the reaction Nb(CH3)3Cl2* + H* → Nb(CH3)2Cl2* + CH4* on Si-terminated NbSi2(10-12) was studied in rev-vdW-DF2, where its Nb-C distance in the transition state (breaking bond) equals 2.48 Å, its C-H distance in the transition state (forming bond) equals 1.69 Å, its magnitude of the transition state's imaginary frequency (rigid slab) equals 735 cm-1, its net Bader charge on the adsorbate in the transition state equals -1.06 e and its zero-point correction to the forward barrier equals -0.02 eV.